DFT results

Within BEEF-vdW, Au substituting for Sb in rhombohedral Sb (R-3m) (1 in 32) (remark: doubtful: it includes the strain energy of another functional's geometry) is found to have a ΔE_sub of 0.65 eV.
Within DFT (PBEsol), Ti substituting for In in wurtzite InAs (P63mc) (1 in 18) (remark: doubtful) is found to have a ΔE_sub of 0.12 eV.